DFT results

We ran PBEsol on HfMn₃Fe₃Ge₆ [P2] and found that its mean distance from Ge to its 6 nearest neighbours is 2.503 Å. We ran PBE on PbGe₃SSeTe₂ [Pmm2] and found that its mean distance from Ge to its 6 nearest neighbours is 2.989 Å. When ordered Si₀.₂₅Ge₀.₇₅O₂ [P2] is calculated with r2SCAN, the mean distance from Ge to its 6 nearest neighbours is 1.891 Å and the mean distance from Si to its 6 nearest neighbours is 1.801 Å.